Simulation summary

At the PBEsol+DMFT level, Cr7Ge in #229 (far configuration) shows a largest lasting moment of a d shell in the paramagnet of 0.516 μB and a largest instantaneous moment of a d shell of 2.028 μB.